## (2×2)-O/Ir(111), 0.25 ML in fcc hollow sites, band of the symmetric Ru-C stretch of CH bonded to two C and Ru (one mode per cell) at the reacting site after the step RuCp2 → C10H9Ru* + H* (RuCp2 dissociates at a C-H bond of a ring), slab model with a cell area of 1.0 nm²
r²SCAN+rVV10 results
remark: not checked against measurements; the product may have lower forms
infrared intensity (per cell, field normal to the surface): 0.0 km/mol

## zincite (zinc oxide), Cu-Mg pair (Cu_Zn–Mg_Zn), charge 0, spin 1/2, about C1 symmetry, nucleus: O with 1 Mg at 1.95 Å, 1 Cu at 1.97 Å and 2 Zn at 1.97 to 1.98 Å, 1.97 Å from the atom with the most spin
HSE06 results
principal ¹⁷O hyperfine value (smallest in size): -4.09 MHz
principal ¹⁷O hyperfine value (middle in size): -4.66 MHz
principal ¹⁷O hyperfine value (largest in size): -27.0 MHz
core-polarization part of the isotropic ¹⁷O hyperfine coupling: 5.57 MHz

## In at the Rh/β-Si₃N₄ coincidence phase boundary, (111) plane of Rh against (0001) plane of β-Si₃N₄, A = 1.56 nm² per solute, coincidence lattice of 25:3 surface meshes, azimuthal rotation 30°, Si₃N₄ strained by 2% and 2%
r2SCAN results
remark: this method missed its lab check; an idealized interface, with no sites tried inside the Si3N4; the host has moments that may be an artifact; may not be fully relaxed; the fracture surfaces are metastable
Rice-Wang change in the work of separation per solute atom (negative if embrittling) (solute on the Rh fracture surface): -0.60 eV
change in the work of separation per area (solute on the Rh fracture surface): -0.06 J/m²

## clean Pt(111) single-crystal surface, ordered monolayer of the phosphonic acid C11H25O3P (R-PO(OH)2 → RPO3H* + ½ H2, R = undecyl), 3.75 molecules per square nanometre, with 1 in the computational cell
r²SCAN+rVV10 on rev-vdW-DF2 geometries results
remark: not checked against measurements
reaction energy per molecule (from the uncoated surface and the gas, negative if favourable): -1.91 eV
work function of the uncoated surface: 5.84 eV

## BiSbTe3 (space group P2/m), interstitial Ni, an ordered alloy
r²SCAN+rVV10 results
remark: a lower state may be missing
unpaired electrons (charge +2): 2
unpaired electrons (charge 0): 0.0
local moment on the Ni atom (charge +2, in its PAW sphere): 1.12 μB

## cubic Y2O3 (space group Ia-3), N on O's site next to a vacancy of Y, charge -3, spin 1/2, on the Y site with 6 O at a mean 2.28 Å, about C1 symmetry, nucleus: O with 4 Y at 2.23 to 2.43 Å, 2.87 Å from the atom with the most spin
PBEsol on HSE06 geometries results
isotropic ¹⁷O hyperfine coupling a: -3.29 MHz
axial ¹⁷O hyperfine coupling b (A∥ = a + 2b): -3.84 MHz
quadrupole coupling eQVzz/h of ¹⁷O: 0.57 MHz
net spin on the atom (in its Voronoi cell): 0.024 electrons

## sapphire (alumina), interstitial Ta (Taᵢ), charge -1, spin 1, about C1 symmetry, nucleus: O with 4 Al at 1.83 to 1.98 Å, 3.28 Å from the atom with the most spin
r²SCAN on HSE06 geometries results
remark: this charge is never the stable one; the ground state is unsure
quadrupole coupling eQVzz/h of ¹⁷O: 2.09 MHz
net spin on the atom (in its Voronoi cell): 0.026 electrons

## non-crystalline In–Ga–Zn oxide with [In]:[Ga]:[Zn] = 1:1:2, O atom (bonded to 2 In and 2 Zn at 1.90 to 2.20 Å), defect-free quenched configuration #7
LAK on r²SCAN geometries results
remark: such values missed their lab check; a learned potential made the glass
quadrupole coupling C_Q of ¹⁷O: -1.79 MHz

## Pt2Al3 (space group P-3m1), free-standing 0.85 nm thick (01-12) film, 12 atomic layers, 300 K, current along [2-1-10]
r2SCAN results
remark: not checked against measurements
ballistic conductance per width: 5.85 G₀/nm
ballistic conductance per cross-sectional area: 0.537 ×10¹⁵ S/m²
ratio to the bulk's ballistic conductance per area: 1.11
ratio to the bulk's conductivity (at the same constant relaxation time): 0.709

## β-Si₃N₄(0001) covered with NH₂ (6.0 nm⁻²) and NH (6.0 nm⁻²), band of the rock of NH2 bonded to Si (4 modes per cell) at the reacting site before the step N-H* + SiMe3(NMe2) → N-SiMe2(NMe2)* + CH4, slab model with a cell area of 1.5 nm²
r²SCAN+rVV10 results
remark: not checked against measurements
infrared intensity (per cell, field normal to the surface): 12 km/mol

## amorphous In-Ga oxide (In:Ga = 1:5), O atom (bonded to 3 Ga; 2.86 Å from the defect) at an O vacancy with one H 3.0 Å away (charge -1; as H on metal; the missing O was bonded to 3 Ga; the metals nearest to the vacant site are Ga at 1.4 Å, Ga at 1.7 Å, Ga at 2.2 Å, Ga at 3.5 Å and Ga at 3.5 Å)
HSE06 on r²SCAN geometries results
remark: such values missed their lab check; a learned potential made the glass; metals trap two of the electrons, and in HSE06 such forms are almost never as stable as charge +1; includes a lasting rearrangement of the glass
quadrupole coupling C_Q of ¹⁷O: 5.06 MHz

## reaction AlH(CH3)2* → AlH(CH3)* + CH3* on Al-terminated γ-TiAl(110) precovered with 3.7 CH3CH(CH3)O per nm², periodic surface cell of 1.37 square nanometres
r²SCAN+rVV10//rev-vdW-DF2 results
remark: the same calculation in rev-vdW-DF2 missed its lab check on clean surfaces' barriers; the layer rearranges into a higher form than its reference, and a lower one may exist; the search may have missed a lower arrangement of the layer; the barrier may be far too high, as the top wasn't joined to the reactant; no saddle, as the path falls straight to the products; the slab's lower magnetic state isn't used; further bonds break past the saddle
energy of the proposed path's top above the separately adsorbed products: 1.50 eV

## amorphous Ga-Zn oxide (Ga:Zn = 5:1), O atom (bonded to 2 Ga and 1 Zn at 1.83 to 1.91 Å) (the higher in coupling of 2 such), defect-free, quenched sample 6
r²SCAN with semicore states results
remark: such values missed their lab check; a learned potential made the glass
quadrupole coupling C_Q of ¹⁷O: 5.09 MHz

## interstitial O near the interface of SiO₂ on the polar faces of 4H-SiC, 2.2 Å into the 4H-SiC from interface 2, the C face, (000-1), of 4H-SiC against SiO2, bonded to 3 Si at charge +2, bonded to 1 C + 2 Si at charge -2
TASK results
remark: one site in one model; includes a wider rearrangement of the stack; involves a charge that breaks a bond of the interface's own; the defect moves or rebonds away from this site; its depth differs with its charge; the same calculation in HSE06 missed its lab check
effective correlation energy U (charge +1): 0.95 eV
effective correlation energy U (charge 0): 0.91 eV

## copper (space group Fm-3m), foreign Co atom on the (100) crystal face, stepped (9 -1 1) surface without reconstruction, 11.4 Å terraces, steps parallel to [011], one step-edge Cu replaced by Co every 7.6 Å along the step
LDA on rescaled PBEsol geometries results
magnetic moment of Co: 1.4 μB

## hydroxylated (0001) face of La₂O₃ in the hexagonal phase with an areal density of 10.0 OH per nm², band of the O-H stretch of OH bonded to two La (one mode per cell) at the reacting site after the step O-H* + HfCl4 → O-HfCl3* + HCl, slab model with a cell area of 1.2 nm²
PBEsol results
remark: not checked against measurements; one of several forms of this termination; the product may have lower forms
infrared intensity (per cell, field normal to the surface): 7.6 km/mol

## Cd-doped 4H-SiC (P6₃mc, 1.3×10²¹ cm⁻³, 2.78% of Si sites substituted), neutral dopant in a periodic supercell, hexagonal site with 4 C neighbors, undoped r2SCAN lattice parameters, 3m site symmetry, without SOC
LAK on r²SCAN geometries results
remark: not checked against measurements; another form is close in energy, and other methods may prefer it; the valence band edge is ill-defined
shift on doping of the lowest level into which the valence band edge splits (majority spin): -0.220 eV
spectral weight of the lowest level into which the valence band edge splits (majority spin): 62 %
shift on doping of the second-lowest level into which the valence band edge splits (majority spin): 0.397 eV
spectral weight of the second-lowest level into which the valence band edge splits (majority spin): 32 %

## additional Mo atom in BPSG containing three B and two P atoms for every 14 Si atoms, q = +3, EF = Eg/2 above the VBM, average of the lowest-energy sites of all cells
PBEsol on r²SCAN geometries results
remark: not checked against measurements; the glass is a bond-switching model
solution energy (against bulk Mo): 7.27 eV
solution energy (against a free Mo atom): 0.16 eV

## V2N (space group P-31m), interstitial Rh
RPBE on r²SCAN geometries results
remark: not checked against measurements
solution energy (against bulk Rh): 4.17 eV

## titanium disilicide (space group Fddd), random substitution of titanium by zirconium, 6.2 defects per 100 lattice sites, i.e. 19% of the Ti sublattice
r²SCAN on PBEsol geometries results
rough share of the projected density of states at the Fermi level (on Ti): 71 %
rough share of the projected density of states at the Fermi level (on Si): 19 %
rough share of the projected density of states at the Fermi level (on Zr): 10 %

## amorphous In-Ga-Zn oxide (In:Ga:Zn = 4:1:1), In atom (bonded to 5 O; 3.33 Å from the defect) at an O vacancy (charge 0; the missing O was bonded to 2 In and 1 Ga; nearest metals Ga at 1.6 Å, In at 1.8 Å, In at 2.5 Å, In at 3.3 Å and In at 3.5 Å)
r2SCAN results
remark: such values missed their lab check, which had only other elements; a learned potential made the glass
quadrupole coupling C_Q of ¹¹⁵In: -241 MHz
field-gradient asymmetry η: 0.73

## gas-phase dissociation MnCp(CO)(CNMe) → Mn(CO)(CNMe) + Cp, CNMe: methyl isocyanide
ωB97M-V//ωB97X-D3(BJ) results
remark: not checked against measurements; a ground state's spin is unsure
bond dissociation energy at 0 K: 3.74 eV

## gaseous LaCl3(thf)⁺, doublet, cation of: trichloro(tetrahydrofuran)lanthanum
ωB97X-D3(BJ) results
largest Cl-La-O angle: 125 degrees

## amorphous SiO2 with 4.1 OH per nm², reaction O-H* + O-Y(MeCp)2* → (O)2Y(MeCp)* + MeCpH (later ligand exchange; following O-H* + Y(MeCp)3 → O-Y(MeCp)2* + MeCpH; the grafted Y is bonded to one O and one OH of the surface), 1.45 nm² cell
RPBE//r²SCAN+rVV10 results
remark: r2SCAN+rVV10 missed its lab check on barriers; one patch of a glass that a learned potential made
activation barrier (largest rise from a minimum to a saddle): 0.83 eV
reverse barrier (from the adsorbed products): 0.62 eV